Computed values

crystal  case  method  remark  result
Al(CH3) overlayer on Pt(111)  1.29 nm² cell  rev-vdW-DF2  not checked against measurements; the surface itself rearranges; a forced packing, past saturation  E_form per adsorbate (mean, 10.9 nm⁻², reference states Al(s), CH4(g), H2(g)) -1.03 eV
atomic Si on the Si-terminated Mo5Si3(110) surface  1.01 nm² cell  optB88-vdW//rev-vdW-DF2  not checked against measurements  average formation energy per adsorbate at a coverage of 17.9 nm⁻², relative to gas-phase SiH4 and H2 0.06 eV